Calculated properties

Within HSE06 on r2SCAN+rVV10 geometries, Zn-Si co-doped h-BN-like GaN (25% Zn, 25% Si of cation sites), constrained to be planar (stress-free, one quasi-random Ga24Zn12Si12N48 cell) (remark: this method missed its lab check) is found to have a calculated band gap (counting any defect levels) of 2.39 eV.

rock-salt MgO ((001) film at -1% biaxial strain, space group I4/mmm) was studied in DD-PBE0 on r2SCAN+rVV10 geometries (remark: not checked against measurements), where its calculated band gap equals 8.25 eV.

t-phase HfO₂ (space group P42/nmc) with 3.12 cation% Lu and 3.12 cation% Nb (stress-free, one quasi-random Hf30LuNbO64 cell) was studied in HSE06 on r2SCAN+rVV10 geometries (remark: not checked against measurements), where its calculated band gap (counting any defect levels) equals 4.95 eV.

a 3-layer WSe₂ slab with the stacking sequence AbA BcB CbC (sites lettered from the bottom, anions in capitals) was studied in HSE06 on r2SCAN+rVV10 geometries (remark: not checked against measurements), where its calculated band gap equals 1.75 eV.